r²SCANh run on trigonal PtHgS₂ in P3m1, #156 finished: volume = 24 Å3/atom
HSE06 hybrid DFT run on monoclinic In₃AlN₃As in Cm, #8, on the lattice of In3AlN3P finished: calculated energy band gap = 0.7 eV
BEEF-vdW run on cubic Y₃InO in Pm3̄m, #221 finished: calculated energy band gap = 0.0 eV
DFT (PBEsol) run on cubic Co₂GaGe in Fm3̄m, #225, +4.5% biaxial strain in the (001) plane, other dimensions held finished: total magnetic moment per atom = 0.3 μB/atom
TM run on tetragonal AuAg₂Zn in I4̄m2, #119 finished: density of states within about 0.2 eV of the Fermi energy = 0.277 states/eV per atom, Fermi-surface average of v_F = 12.79 10⁵ m/s
DFT (PBEsol) run on hexagonal SrPtP in P6₃/mmc, #194 (remark: doubtful) finished: phonon-limited basal-plane resistivity at room temperature = 25.18 micro-ohm cm, c-axis resistivity due to electron-phonon scattering at room temperature = 428.8 micro-ohm cm, electron-phonon coupling parameter = 0.682, electron mean free path at room temperature = 4.193 nm
evGW0@r²SCAN run on CuPt-ordered InAlP2 in R3m, at 3 GPa finished: calculated direct gap E_g,dir = 2.832 eV; vs expt.: Al0.5In0.5P (alloy, F-43m): smallest direct gap = 2.61 eV (film, 6e+17 carriers per cm³, p-type cladding layer in laser structure, photoreflectance)
r2SCAN meta-GGA run on orthorhombic Ca₂Rh₂Ag in Immm, #71 (remark: without LO-TO splitting) finished: highest phonon wavenumber at q = 0 (without LO–TO splitting) = 227 cm^-1
HSE06 hybrid DFT run on rhombohedral In₃Ga₄P₆As in R3m, #160, on the lattice of In3Al4P6As finished: calculated energy band gap = 1.5 eV
vdW-DF2 run on VTaC in P21/m finished: density of states within about 0.2 eV of the Fermi energy = 0.430 states/eV per atom
r2SCAN meta-GGA run on rhombohedral Na₂CdSnBr₆ in R3, #146 finished: volume = 31 Å3/atom
r2SCAN meta-GGA run on tetragonal CsSrH₂F in P4/mmm, #123, +2% biaxial strain in the (001) plane finished: a-axis length = 4.943 Å, lattice parameter c = 4.742 Å, crystallographic density D_x = 3.461 g/cc, mean distance to the closest neighbouring atom = 2.622 Å, distance from fluorine to the closest atom in its first coordination shell = 2.371 Å, maximum first-shell bond length around fluorine = 2.371 Å
HSEsol run on Ba2NiTeO6 in Fm-3m (remark: not the ground state) finished: largest local magnetic moment (spin contribution) = 1.769 μB
HSE06 hybrid DFT run on monoclinic ordered La₂GaSi₀.₅Ge₂.₅ in C2, #5 finished: calculated energy band gap = 0.0 eV
PET-OMat-S (machine-learned potential) run on tetragonal Pt₂CoAl₃ in P4/mmm, #123 finished: elastic stiffness constant C44 = 77.39 GPa, VRH Poisson's ratio = 0.379, aggregate compressional wave velocity V_P = 4.755 km s⁻¹, isotropic aggregate V_S = 2.100 km s⁻¹, elastic-constant Debye temperature T_D = 295.2 K
r2SCAN meta-GGA run on Be4SeO3 in P-43m finished: orientationally averaged electronic relative permittivity ε_r,∞ = 3.871, directionally averaged long-wavelength refractive index = 1.968, birefringence (n_e − n_o) = 0.000
DFT (PBEsol) run on orthorhombic V₆Ga₂C in Immm, #71 finished: volume = 12 Å3/atom
PET-MAD-S 1.6 (machine-learned potential) run on ScAlF6 in Fm-3m finished: volume = 14 Å3/atom
PET-OMat-S (machine-learned potential) run on tetragonal Ni₃In in I4/mmm, #139 finished: VRH shear modulus G = 52.54 GPa, polycrystalline Young's modulus (Hill) = 141.7 GPa, elastic stiffness constant C11 = 204.8 GPa, elastic stiffness constant C12 = 119.9 GPa, elastic stiffness constant C13 = 141.8 GPa, elastic stiffness constant C33 = 187.3 GPa
optB88-vdW run on hexagonal YPdAs in P6₃mc, #186 finished: calculated energy band gap = 0.0 eV
DFT (PBEsol) run on RbAgF2 in R-3m (remark: doubtful) finished: orientationally averaged effective hole mass (harmonic average) = 4.268 m_0
r²SCAN+SOC run on Ga6P2AsSb3 in P3m1, +1.2% uniaxial strain along [0001] finished: E_strain = 1.371 meV per atom, applied uniaxial stress (σ > 0 for tension) = 1.461 GPa
PET-MAD-S 1.6 (machine-learned potential) run on CaHfO3 in Imma finished: volume = 13 Å3/atom
DFT (PBEsol) run on hexagonal NaBeAs in P6̄m2, #187 finished: calculated direct gap E_g,dir = 1.192 eV